HSE06 gives Ca₄Sr₂TeSe₅ (No. 12) a mixing enthalpy with respect to P3̄m1 SrCa₂Te₃ and P3̄m1 SrCa₂Se₃ of 11.21 meV per atom. BEEF-vdW predicts that NiPdZn₂As₂ (nickel palladium zinc arsenide) (No. 115) (ε_[100] = +0.75%, uniaxial) has a V/N of 17.1 Å^3/atom.